* CCHCHCC adsorbate on Ir(100): optB88-vdW//rev-vdW-DF2 (remark: the same calculation in rev-vdW-DF2 missed its lab check) formation energy with CH$_4$(g) and H$_2$(g) as reference states 5.08 eV
* Au_5/β-Si$_3$N$_4$(10$\bar{1}$0), NH$_2$ density 4.5 nm⁻², NH density 4.5 nm⁻², before reaction with the surface: DFT (PBEsol) (remark: the same calculation in r2SCAN+rVV10 missed its lab check) heaped or upright form energy, taken relative to the flat-lying form 0.24 eV
* Ti$_3$SiC$_2$ [P6$_3$/mmc, #194], vacancy-assisted Hf migration, substitutional on the Si site, paired with V_Si: PBEsol on r2SCAN geometries (remark: not checked against measurements; activation energies built on it missed their lab check) in-plane migration barrier, (001) plane 1.00 eV, highest saddle-point energy for solute jumps, relative to the most stable solute–vacancy pair 1.00 eV
* BN [F$\bar{4}$3m, #216], Cr-on-B substitution (Cr$_{B}$), total spin moment of 2 μB in the +1 charge state and 3 μB in the 0 charge state: hybrid DFT (HSE06) (remark: such values missed their lab check) emission linewidth at 0 K for hole capture by the 0 charge state 0.55 eV
* SiO$_2$(101) (α-cristobalite, 4.9 single silanols/nm²), band of the O-H stretch of hydrogen-bonded OH bonded to Si (the higher in wavenumber of 2 such; one mode per cell) at the reacting site after the step O-SiMe3* + SiH2(NEt2)2 → O-SiH2(NEt2)* + SiMe3(NEt2) (earlier: SiMe3(NMe2) binds at O-H and loses NMe2 as HNMe2), slab model with a cell area of 1.6 nm²: rev-vdW-DF2 (remark: the product may have lower forms) d$_{avg}$ of the bonds involved in the stretching mode 0.990 Å
* the reaction WO2Cl2* → WOCl2* + O* on Si-terminated tetragonal WSi2(112) precovered with 5.6 I per nm², 1.24 nm² cell: harmonic transition-state theory on r2SCAN+rVV10//rev-vdW-DF2 (remark: the same calculation in rev-vdW-DF2 missed its lab check on clean surfaces' barriers; the surface itself rearranges; the layer rearranges into a lower form than its reference; an adsorbed state may be short-lived; counts from the reactant's rearranged layer; the top may be too high, as its layer is in a higher form than the reactant's; may include a further rebuilding of the surface; may be too fast, as any rise to the separated fragments isn't counted) log10 of the forward rate constant in s⁻¹ at 200 °C 4.7, log10 of the forward rate constant in s⁻¹ at 300 °C 6.2, log10 of the forward rate constant in s⁻¹ at 400 °C 7.2
* amorphous form of In$_2$O$_3$, In atom (bonded to 5 O and 1 H; to 6 O without the defect; 2.04 Å from the defect) at an O vacancy holding two H (charge +2; as one H on metal and a hydroxyl; the missing O was bonded to 3 In; nearest metals In at 2.2 Å, In at 2.3 Å, In at 2.4 Å, In at 3.2 Å and In at 3.2 Å): HSE06 on r2SCAN geometries (remark: such values missed their lab check, which had only other elements; a learned potential made the glass; the sign means little, as η is near 1) ¹¹⁵In quadrupole coupling C_Q (eQV_zz/h) 140 MHz
* hydroxylated wurtzite ZnO(10$\bar{1}$0) slab with surface densities of 3.0 terminal OH, 3.0 bridging OH and 3.0 H$_2$O per nm², surface O atom (bonded to Zn, and to Si of the adsorbate; accepting an H bond from O; level with the adsorbate-free surface's top heavy atom) beside the adsorbed product of the step O-H* + SiCl4 → O-SiCl3* + HCl, at a coverage of 0.75/nm²: HSE06 ΔSCF on r2SCAN+rVV10 geometries (remark: its lab check passed, but had no case like this; the product may have lower forms) O 1s binding energy (referenced to the vacuum level of the adsorbate-free surface, calibrated to one measured line) 535.78 eV, O 1s binding energy shift relative to the substrate peak 0.83 eV
* reaction Ni(CH2CHCH2)(Cp)* → Ni(CH2CHCH)(Cp)* + H* on Ni-terminated δ-Ni2Si(100) (axes b < a < c) precovered with 7.6 H per nm², periodic surface cell of 1.05 square nanometres: optB88-vdW//rev-vdW-DF2 (remark: the same calculation in rev-vdW-DF2 missed its lab check on clean surfaces' barriers; the barrier may be too high, as the path starts above the reactants' lowest state; the layer rearranges into a higher form than its reference, and a lower one may exist) transition-state energy referenced to the vapour-phase reactant -0.71 eV
* monoclinic ZrO$_2$, Rh-on-Zr substitution (Rh$_{Zr}$), charge +1, spin 1, about C1 symmetry, nucleus: O with 4 Zr at 2.14 to 2.29 Å, 3.71 Å from the atom with the most spin: hybrid DFT (HSE06) PAW-sphere p spin population of the atom 0.010 electrons
* uncovered (111) face of copper, C atom (bonded to 2 C and Co, and to Cu of the surface) of intact adsorbed dicobalt hexacarbonyl tert-butylacetylene, at a coverage of 0.67/nm²: RPBE ΔSCF on r2SCAN+rVV10 geometries (remark: its lab check passed, but had no case like this; partly dissociated, with a bond stretched by over 18%) C 1s BE (vs. E$_F$, one-point calibration to experiment) 283.33 eV
* ZrSi$_2$ [Cmcm, #63], vacancy-assisted Co migration, on Si's site, paired with a Si vacancy, axes c < a < b: DFT (r2SCAN) Bader charge of Co in the lowest-energy configuration -1.24 e, magnetic moment of Co in the lowest-energy state 0 μ_B, relaxation volume in the lowest-energy state -1.7 Å3, minimum Co-Si distance in the ground state 2.20 Å